In2SbBi (space group P4mm, No. 99), neutral Bi-on-In antisite defect, 32-atom cell; vdW-DF-C09; density of states within about 0.4 eV of the Fermi level: 0.317 states/eV per atom
PdAs2 (palladium diarsenide) (space group C2/c, No. 15), (001) surface, 5.3 Å film; DFT-PBE; work function: 4.94 eV
Na2LiN3O6 (space group Imm2), (010) surface, 15.4 Å film; DFT-PBEsol; surface energy: 0.19 J/m²
cubic Laves phase SrPd2 (space group Fd-3m, No. 227), neutral missing Pd atom, 24-atom cell, Pd-rich; DFT-PBE; defect formation energy: 1.73 eV
YScSiO5 (space group C2), neutral Y interstitial, 32-atom cell, from the pure elements; DFT-PBEsol; defect formation energy: 3.99 eV
W2SSe3 (space group P3m1), Nb substituting for W (next to 3 S and 3 Se), 1 in 8; r²SCAN+D3(BJ); substitution energy: -1.13 eV
CdZnSe2(11-20) surface (space group P3m1, No. 156), 4.1 Å film; DFT (LDA); electron affinity: 3.59 eV
ThCu2Ge2(100) surface (space group I4/mmm, No. 139), 8.3 Å film; DFT-PBEsol; work function: 4.12 eV
Ba6N2AsP (space group Fm-3m, No. 225); DFT-PBEsol (remark: doubtful: the cell and its end members may not have kept one structure); energy of mixing from Ba3NAs and Ba3NP in the Pm-3m structure: 0.458 meV/atom
InCl (indium(I) chloride) (space group P21/m, No. 11); DFT-r2SCAN; density: 4.227 g/cm³; mean distance to the nearest neighbour: 2.815 Å; mean distance from Cl to its 5 nearest neighbours: 3.084 Å [observed: InCl (cubic, P213): density 4.19 g/cm³ (298 K)]
Si4Ge2CSn (space group Pm, No. 6); DFT-r2SCAN; volume: 19.5 Å³ per atom
GeSb2Se4(10-11) surface (space group R-3m, No. 166), 3.5 Å film; DFT-PBE; density of states within about 0.2 eV of the Fermi level: 0.359 states/eV per atom
C54 TiGe2 (space group Fddd), (010) surface, 8.5 Å film; optB88-vdW (remark: doubtful: it includes the strain energy of another functional's geometry); surface energy: 1.28 J/m²
ZrTa5C6 (space group P-3m1, No. 164); DFT-PBEsol; elastic constant C33: 573.7 GPa; elastic constant C44: 263.5 GPa; Poisson's ratio (Hill average): 0.218
Mg8Si3Ge (space group Pm-3m, No. 221); PBE+D3 (remark: doubtful: it includes the strain energy of another functional's geometry); energy of formation: -0.21 eV per atom
MoAsI (space group R3m), sheet, 1 layer; PBE+D3(BJ); mean distance to the nearest neighbour: 2.648 Å; height between the outermost atoms: 3.618 Å; lattice constant a: 3.398 Å
GaAl4P5 (space group I-4, No. 82), substitutional Ge on the P site (next to 4 Al), 1 in 15; vdW-DF-cx (remark: doubtful: it includes the strain energy of another functional's geometry); substitution energy: 2.43 eV
wurtzite GaN (space group P63mc), (10-10) surface, 11.2 Å film; DFT-PBE; calculated smallest direct gap: 1.502 eV [observed: bulk GaN (wurtzite, P63mc): band gap 3.4 eV (at Γ)]
Si2CGe(100) surface (space group Pmn21, No. 31), 6.7 Å film; DFT (LDA); electron affinity: 4.72 eV
InBr3 (indium(III) bromide) (space group C2/m, No. 12), ultrathin sheet, 2 layers; r²SCAN+D3(BJ); cleavage energy: 0.18 J/m²
MnNiTe2 (space group R-3m, No. 166); PET-OMat-S (machine-learned potential) (remark: without LO-TO splitting); top optical phonon: 160 cm⁻¹
InAlN2 (space group R3m), (11-20) surface, 6.6 Å film; DFT-PBEsol; mean distance to the nearest neighbour: 1.900 Å; distance between the film's outermost nuclei: 5.345 Å; shortest distance between two atoms: 1.809 Å
L11 PtPd(11-20) surface (space group R-3m, No. 166), 5.5 Å film; DFT-PBEsol; surface energy: 2.23 J/m²
ZrTiSi2 (space group Pmn21), (010) surface, 6.7 Å film; r²SCAN+SOC; work function: 2.58 eV
Cd2SSe (space group R-3m), (11-20) surface, 7.9 Å film; DFT-PBE; ionization potential: 5.18 eV
In2TeSe (space group Cm, No. 8), ultrathin sheet, 2 layers; HSE06@PBE; electron affinity: 4.11 eV
ZnInAlS4 (space group I-4, No. 82), substitutional Ge on the In site, 1 in 5; DFT (LDA) (remark: doubtful); net spin moment of the cell: 0.950 μB
HfVSe4 (space group C2/m, No. 12); PET-OMat-S (machine-learned potential) (remark: doubtful: it includes the strain energy of another functional's geometry); energy of formation: -0.96 eV per atom
MnCo2Pd(110) surface (space group P4mm, No. 99), 7.8 Å film; DFT-r2SCAN; density of states within about 0.2 eV of the Fermi level: 0.603 states/eV per atom; spin polarisation near the Fermi level: -48.07 %; largest spin moment on one atom: 4.162 μB
FePt2Ag (space group C2/m, No. 12); MACE-MPA-0 (machine-learned potential); volume: 15.3 Å³ per atom
TaMo3S8 (space group P-6m2, No. 187), substitutional Cl on the S site (site 3 of 4), 1 in 24; rev-vdW-DF2; density of states within about 0.4 eV of the Fermi level: 0.335 states/eV per atom
chalcopyrite copper gallium diselenide(110) surface, 7.9 Å film; r²SCAN+D3(BJ); ionization potential: 5.29 eV